DFT results

1. ZrSSe in P63mc: PET-OMAD-S+D3(BJ) (machine-learned potential) relative total energy (P3m1 phase taken as zero) 9.82 meV atom⁻¹
2. ZnHfN2 in I-42d: AM05 relative total energy (P3m1 phase taken as zero) 113.1 meV atom⁻¹
3. PdTeSe in Pmn21: sX-LDA (remark: doubtful: it includes the strain energy of another functional's geometry) relative total energy (P3m1 phase taken as zero) 6.67 meV atom⁻¹
4. AgGaS2 (silver gallium disulfide) in R3m: vdW-DF3-opt1 relative total energy (P3m1 phase taken as zero) 38.43 meV atom⁻¹